Computed values

H-Ge(100) surface (2×1, 1 H on each dimer atom), etch step (*Ge)2GeF2 + HF(g) + H2O(g) → (*Ge)GeF3 + *GeH + H2O(g) (HF breaking the Ge-Ge back bond, with H2O as the proton's relay; once the site has reacted with 1 HF), 1.28 nm² supercell | r2SCAN+rVV10 | ΔZPE‡ (relative to the adsorbed state): -0.08 eV | ΔE_ZPE of the transition state vs. separated reactants: 0.10 eV | vibrational zero-point term in the energy of co-adsorption of both unreacted molecules: 0.17 eV | ΔZPE of reaction (isolated reactants to isolated products): 0.01 eV
amorphous-phase SiO2, θ(F) = 4.1 nm⁻², etch step (*O)2SiF2 + Cl(g) → (*O)SiClF2 + *O• (Cl• breaking the Si-O back bond, from the Si side; once the site has reacted with 1 HF), initial bond lengths at one Si site: Si–F 1.56 and 1.57 Å, Si–O 1.60 and 1.60 Å, cell area 1.45 nm² | r2SCAN+rVV10 (remark: one patch of a glass that a learned potential made; one site of one small amorphous model; the surface is metastable, as it has a lower form) | zero-point energy correction to the activation barrier, relative to the adsorbed state: -0.03 eV
otherwise clean Si(001)-2×1, reaction CH3* + H* → CH4(g) (recombinative desorption) at neighbouring atoms of two dimers in one row (Si-CH3 and Ge-H), 2.36 nm² cell | r2SCAN+rVV10 | ΔZPE‡: -0.11 eV | change in the reaction energy on including ZPE, with the products fully separated: 0.01 eV
clean Si(001)-2×1, calculated in a cell of four dimers, reaction Ge2H6(g) → GeH3* + GeH3* (dissociative adsorption; the two halves go to facing atoms of two dimer rows) at whichever two nearby dimer atoms give the lowest path (bare Si and bare Si), surface cell area 1.18 nm² | r2SCAN+rVV10 | ΔZPE‡ (transition state minus adsorbed state): 0.00 eV | ΔE_ZPE of the TS with respect to the separated reactants: 0.01 eV | ΔZPE_ads before reaction: 0.01 eV
bilayer-stepped 4H-SiC(000-1), otherwise H-saturated, reaction SiH2(g) → SiH2* (addition to dangling bonds; the Si atom bridges the two sites) at two neighbouring atoms of a step's edge (bare Si and bare Si), surface cell area 2.62 nm² | r2SCAN+rVV10 (remark: the saddle may be that of another motion) | ΔZPE‡ (transition state minus adsorbed state): -0.01 eV